DFT results

## fragmentation of gaseous RhF(OH) into RhF and OH⁻ upon electron capture
PBE0-D3(BJ)//ωB97X-D3(BJ) results
remark: not checked against measurements
thermodynamic threshold (T = 0 K): 1.85 eV

## the gas-phase dissociative electron attachment e⁻ + TaCl4(dmp) → TaCl3(dmp)⁻ + Cl, dmp: 3-dimethylaminopropyl
r2SCAN-D4//ωB97X-D3(BJ) results
remark: not checked against measurements
thermodynamic threshold (T = 0 K): 2.90 eV

## reaction CH3C(O)NCH2* + O* → CH3C(O)NCH* + OH* on the Cu(111) surface
rev-vdW-DF2 results
breaking C-H bond distance at the TS: 1.37 Å
transition-state H–O distance for the bond being formed: 1.26 Å
ν‡ (magnitude of the imaginary frequency, fixed slab): 1458 cm⁻¹
Q_ads^TS (Bader, net): -1.37 e
change in forward activation energy on including zero-point energy: -0.16 eV

## hydrogenated amorphous silicon carbonitride (SiCN:H) with 21% H (modelled as Si46N32C26H28), reaction Si-H + HF → Si-F + H2 of one molecule with one Si-H bond, mean over 3 typical bonds
r2SCAN on r2SCAN+rVV10 geometries results
remark: the same calculation in r2SCAN+rVV10 missed its lab check on reaction energies; the glass is a bond-switching model; this glass's gap and easiest reactions may be those of defects
E_products − E_reactants (free molecule and empty glass as reactants, byproduct removed to the gas phase): -1.48 eV

## amorphous mixed oxide of indium, gallium and zinc in the atomic proportions 2:1:1, O atom (bonded to 1 In, 1 Ga and 1 Zn; 2.86 Å from the defect) at an O vacancy (charge 0; the missing O was bonded to 1 In, 1 Ga and 1 Zn; nearest metals Zn at 1.5 Å, Ga at 1.7 Å, In at 2.1 Å, Ga at 2.9 Å and Zn at 3.5 Å)
DFT (r2SCAN) results
remark: such values missed their lab check; a learned potential made the glass
¹⁷O C_Q: 4.60 MHz
η_Q: 0.34

## gas-phase reaction SiMe3(NHSiMe3) + H2O → SiMe3(OH) + SiMe3(NH2)
PBE0-D3(BJ) results
imaginary frequency of the transition state (absolute value): 714 cm⁻¹
transition-state O-H bond length (bond being broken): 1.352 Å
transition-state Si-N bond length (bond being broken): 1.898 Å
length of the incipient N-H bond at the first-order saddle point: 1.155 Å
length of the incipient Si-O bond at the first-order saddle point: 2.104 Å

## electron-impact dissociative attachment of ReI3 gas forming ReI2 and I⁻
CCSD(T)//ωB97X-D3(BJ) results
remark: not checked against measurements
thermodynamic threshold (T = 0 K): -0.93 eV

## H_i defect in amorphous In-Ga-Zn oxide, cation ratio In:Ga:Zn = 1:3:2, structure 3, 168 atoms per cell
DD-PBE0 + transition-state theory with r2SCAN prefactors results
remark: a learned potential made the glass; the activation energy is too high, to judge by measurements
lg(D / cm² s⁻¹) at 100 °C for q = +1: -24.7
lg(D / cm² s⁻¹) at 200 °C for q = +1: -19.8
lg(D / cm² s⁻¹) at 300 °C for q = +1: -16.6
lg(D / cm² s⁻¹) at 400 °C for q = +1: -14.3

## Ge(111) with a single chlorine atom chemisorbed on each first-layer germanium atom, etch step (*Ge)3GeCl + H2O(g) → (*Ge)3Ge(OH) + HCl(g) (H2O replacing Cl), simulation cell of 1.25 nm²
r2SCAN+rVV10 results
remark: so low a frequency is only rough
lower bound on the wavenumber of the unstable (imaginary) mode at the TS: 112 cm⁻¹

## reaction Ir(CO)2(NO)(g) + e⁻ → Ir(CO)(NO)⁺(g) + CO(g) + 2e⁻
ωB97M-V//ωB97X-D3(BJ) results
remark: not checked against measurements
thermodynamic threshold (T = 0 K): 10.00 eV

## elementary step WCl4* + * → WCl3* + Cl* on W(110)
rev-vdW-DF2 results
remark: this method puts whole depositions too far uphill
reaction energy for separately adsorbed reactants and products: -0.52 eV

## amorphous InGaZnO4 (cooled at 3 K/ps), In atom (bonded to 4 O at 2.01 to 2.14 Å), defect-free, quenched sample 3
HSE06 on r2SCAN geometries results
remark: such values missed their lab check, which had only other elements; a learned potential made the glass
¹¹⁵In NQCC (C_Q): 312 MHz